DFT results

diamond cubic silicon, Sn_Si-H_i, charge 0, spin 1/2, about C3v symmetry, nucleus: Si with 3 Si at 2.34 to 2.35 Å and 1 Sn at 2.55 Å, 2.55 Å from the atom with the most spin, mean of 3 alike
functional: r²SCAN on HSE06 geometries
remark: this charge is never the stable one; sensitive to the k-mesh; the isotropic part lacks core polarization
²⁹Si Fermi contact term: -6.05 MHz
anisotropic ²⁹Si hyperfine constant b (A∥ = a + 2b): -3.73 MHz

β-Si3N4 in P63/m, interstitial O next to interstitial O, charge -1, spin 1/2, about C1 symmetry, nucleus: Si with 1 O at 1.59 Å and 3 N at 1.69 to 1.71 Å, 1.71 Å from the atom with the most spin
functional: HSE06
remark: the isotropic part lacks core polarization
²⁹Si Fermi contact term: 22.7 MHz
anisotropic ²⁹Si hyperfine constant b (A∥ = a + 2b): -1.92 MHz

4H-silicon carbide, point defect Cu_Si, 4H polytype, charge 0, spin 3/2, on the hexagonal site of Si, about C3v symmetry, nucleus: Si with 4 C at 1.86 to 1.90 Å, 3.1 Å from the atom with the most spin, mean of 3 alike
functional: HSE06
remark: the isotropic part lacks core polarization
²⁹Si Fermi contact term: 4.54 MHz
anisotropic ²⁹Si hyperfine constant b (A∥ = a + 2b): -0.57 MHz

low quartz (silica), point defect Y_Si, charge 0, spin 1/2, about C1 symmetry, nucleus: Si with 4 O at 1.60 to 1.67 Å, 1.67 Å from the atom with the most spin
functional: r²SCAN on HSE06 geometries
remark: the isotropic part lacks core polarization
²⁹Si Fermi contact term: 39.4 MHz
anisotropic ²⁹Si hyperfine constant b (A∥ = a + 2b): -0.76 MHz

sinoite (disilicon dinitride oxide), F_O-V_Si, charge -2, spin 1/2, about C1 symmetry, nucleus: Si with 3 N at 1.63 to 1.79 Å and 1 O at 1.66 Å, 4.46 Å from the atom with the most spin
functional: HSE06
remark: the isotropic part lacks core polarization
²⁹Si Fermi contact term: -7.91 MHz
anisotropic ²⁹Si hyperfine constant b (A∥ = a + 2b): -1.15 MHz